Simulation summary

orthorhombic intermetallic Y<sub>3</sub>Cu<sub>2</sub>Ga<sub>7</sub> (Cmmm) | r2SCAN | lightness (L*) 79 | CIE a* 3 | CIELAB b* (+ yellow, − blue) 2 | C* (CIELAB color) 3
monoclinic intermetallic Sr<sub>2</sub>Cu<sub>2</sub>Zn<sub>3</sub> (C2/m) | r2SCAN | lightness (L*) 80 | CIE a* 4 | CIELAB b* (+ yellow, − blue) 4 | C* (CIELAB color) 6